First-principles data

Within r2SCAN, RhPt6Sn in P4/mmm is found to have a C11 of 295 GPa, a C12 of 201 GPa, a C13 of 206 GPa, a C33 of 290 GPa, a C44 of 67.3 GPa and a C66 of 79.0 GPa. Ca2ZrWO6 in P21/c was studied in r²SCAN+U, where its C11 equals 252 GPa, its C12 equals 159 GPa, its C13 equals 90.9 GPa, its C22 equals 288 GPa, its C23 equals 88.1 GPa and its C33 equals 326 GPa. Within r2SCAN, Zn3GaAlSe6 in R3 is found to have a C15 of -0.1 GPa. Within r²SCAN+rVV10, C22H24CuN4O4 in P-1 is found to have a C45 of 0.3 GPa, a C46 of -3.5 GPa and a C56 of 3.6 GPa.